DFT results

With r2SCAN, we obtain for Pb4S2SeSn4Te5 in P2/m an energy of mixing from Pb2Sn2SSe3 and Pb2Sn2STe3 in the R-3m structure of 6.677 meV/atom.

With HSE06, we obtain for Pb4S2Se3Sn4Te3 in P2/m (remark: doubtful: it includes the strain energy of another functional's geometry) an energy of mixing from Pb2Sn2SSe3 and Pb2Sn2STe3 in the R-3m structure of 22.12 meV/atom.